[G0W0 from r2SCAN + r2SCAN relaxation energies] CuAu-I Ga0.5Al0.5As, F dopant on an As site (F_As), ordered phase of the alloy (remark: not converged with the cell's size; not checked against measurements): (0/2-) transition level above the valence band = 1.64 eV
[DFT (r2SCAN)] InGaZnO4 (amorphous, quench rate = 270 K/ps), O atom (bonded to 1 In and 2 Ga; 3.30 Å from the defect) at an O vacancy holding two H (charge +2; as one H on metal and a hydroxyl; the missing O was bonded to 2 In and 2 Ga; nearest metals Ga at 1.8 Å, In at 2.0 Å, Ga at 2.4 Å, In at 2.6 Å and In at 3.7 Å) (remark: such values missed their lab check; a learned potential made the glass): ¹⁷O quadrupolar coupling constant C_Q = 5.66 MHz, electric field gradient asymmetry parameter = 0.20
[r2SCAN+rVV10] bare Ir(111), reaction aniline → NHPh* + H* (by N-H scission), 1.02 nm² cell (remark: not checked against measurements): reaction energy with the products still adsorbed, referenced to the separated reactants = -2.31 eV
[r2SCAN+rVV10] SiH(NMe2)3 adsorbed on bare C54-TiSi2(001), adsorbed as the whole molecule, 0.64 per square nanometre (remark: not checked against measurements; the thin slab distorts; the surface is metastable, as it has a lower form): adsorption energy (negative if bound) = -1.31 eV
[DFT (PBEsol)] single Ru adatom on the Cu_0.75Zn_0.25 top layer of Cu(111) (remark: the same calculation in r2SCAN+rVV10 missed its lab check on metal adatoms; the added element's arrangement is assumed): energy of adsorption from the free atom (negative for stable adsorption) = -4.234 eV
[rev-vdW-DF2] Langmuir–Hinshelwood step acac(a) + N2H4(a) → Hacac(a) + NH2NH(a) over Mo(110), Hacac: acetylacetone (enol), acac: acetylacetonate: N-H bond length in the transition state (breaking bond) = 2.73 angstrom, O···H distance in the TS geometry (bond making) = 0.99 angstrom, magnitude of the imaginary frequency at the transition state in the rigid-slab approximation = 89 cm⁻¹, net adsorbate charge at the transition state from Bader analysis = -1.87 e, ΔZPE‡ (forward) = -0.06 eV
[optB88-vdW//r2SCAN+rVV10] amorphous Ta2O5 with 4.7 OH per 100 Å² of surface, reaction O-H* + Hf(NMe2)4 → O-Hf(NMe2)3* + HNMe2 (Hf(NMe2)4 = tetrakis(dimethylamido)hafnium) at a full inhibitor layer of acetic acid (bound by AcOH + OH* → C2H3O2* + H2O; 3.9 per nm²), less one molecule per cell,, slab cell with a surface area of 1.27 nm² (remark: not checked against measurements; from a constrained structure, not a true saddle; one patch of a glass that a learned potential made; the slab has a lower form): apparent barrier (transition state vs. separated reactants) = -1.81 eV
[scalar-relativistic r2SCAN] pair of neutral Ge and Ir atoms in vacuum, unrestricted formalism, lowest electronic state obtained: net number of unpaired spins at a separation of 0.8 Å = 1, net number of unpaired spins at a separation of 0.9 Å = 1, net number of unpaired spins at a separation of 1 Å = 1, net number of unpaired spins at a separation of 1.1 Å = 1, net number of unpaired spins at a separation of 1.2 Å = 1, net number of unpaired spins at a separation of 1.3 Å = 1